Calculated properties

Calculations on the reaction AlH(Me-amd)* → Al(Me-amd)* + H* on Co(0001) (Me-amd: N,N'-dimethylacetamidinate) with r2SCAN+rVV10//rev-vdW-DF2 (remark: this method puts whole depositions too far uphill) yield a ΔrE for separately adsorbed species of -0.18 eV.

With DD-RSH-CAM, we obtain for La on Sc's site in cubic Sc2O3 [Ia-3] (on the 8a site with 6 O neighbours at a mean 2.12 Å) a PL band width W(300 K) for electron capture by the +1 state of 0.79 eV.